[r2SCAN molecular dynamics] H-terminated Si(100)-(2×1) (one H per dimer atom) after addition of 2.5 HCl per nm², recoil ejection of SiHCl from the surface, kick along the outward normal to the group SiHCl as a whole, which has 2 Si-Si bonds to the surface and whose Si lies 3.12 Å below the highest atom, 1.18 nm² cell at 0 K, one trajectory after a recoil of 7.115 eV: spin magnetic moment within the atom-centered spheres of the SiHCl at 191.17 fs into the trajectory = 0.00 Bohr magnetons